Compound & Symmetry & Case & Method & Average distance between Ta and its 6 nearest neighbours [Å] \\
\hline
orthorhombic tantalum niobium nitride TaNbN$_2$ & Pmma & m/n superlattice, m = 3, n = 3 & r²SCAN & 2.202 \\